First-principles data

* CH3CH2I* dissociation to CH3CHI* + H* on F/Mo(110) with 10.7 F atoms/nm², 1.12 nm² cell: harmonic transition-state theory on optB88-vdW//rev-vdW-DF2 (remark: the same calculation in rev-vdW-DF2 missed its lab check on clean surfaces' barriers; the layer has a lower arrangement that the search missed; the layer rearranges into a higher form than its reference, and a lower one may exist; any barrier to entering the layer is left out) common logarithm of the reaction probability per surface collision from the gas phase at 300 °C, layer blocking not included -5.6
* CH3CH2OH* → CH3CH2O* + H*, Ru(0001), 3.1 Me-amd nm⁻² precoverage, 1.59 nm² cell, Me-amd: N,N'-dimethylacetamidinate: harmonic transition-state theory on RPBE//rev-vdW-DF2 (remark: any barrier to entering the layer is left out) common logarithm of the reaction probability per surface collision from the gas phase at 300 °C, layer blocking not included -20.0
* Ir(CH2CHCH2)(CO)3* → Ir(CH2CHCH)(CO)3* + H* on Ir(111) precovered with 5.6 NH/nm², 1.61 nm² cell: harmonic transition-state theory on rev-vdW-DF2 (remark: this method missed its lab check on clean surfaces' barriers; the layer has a lower arrangement that the search missed; the barrier may be far too high, as the path may not begin at the reactant's lowest pose; the layer rearranges into a higher form than its reference, and a lower one may exist; the search may have missed a lower arrangement of the layer; may be too fast, as any rise to the separated fragments isn't counted) common logarithm of the reaction probability per surface collision from the gas phase at 300 °C, layer blocking not included 0.0
* reaction Rh(acac)3* → Rh(CH3C(O)CHC(CH2)O)(acac)2* + H* on Rh(211) precovered with 5.6 O per nm², 1.78 nm² cell, acac: acetylacetonate: harmonic transition-state theory on rev-vdW-DF2 (remark: this method missed its lab check on clean surfaces' barriers; any barrier to entering the layer is left out; may be too fast, as any rise to the separated fragments isn't counted) common logarithm of the reaction probability per surface collision from the gas phase at 300 °C, layer blocking not included -0.1